An O atom (bonded to 2 In and 1 Ga at 1.85 to 2.13 Å) in amorphous InGaZnO4 quenched at 3 K/ps (sample 2, generated by quenching, no defect introduced) was studied in LAK on r²SCAN geometries (remark: such values missed their lab check; a learned potential made the glass), where its quadrupole coupling C_Q of ¹⁷O equals 5.55 MHz.